According to LDA on r²SCAN+rVV10 geometries, a slab model of the antipolar orthorhombic Pbca HfO2 (211) surface (free-standing, 5 cation layers) (Miller indices referred to a 10.0 × 5.2 × 5.0 Å cell, under +1.5% biaxial strain, clean surfaces) (remark: not checked against measurements; it may have no barrier to the lower form; only metastable) has a surface energy σ (mean of both faces, relative to the equally strained crystal) of 1.6 J/m², a ΔE vs. unstrained bulk m-phase (P21/c) of 528.6 meV per cation and an absolute vacuum-level difference between the two surfaces of 0.00 eV.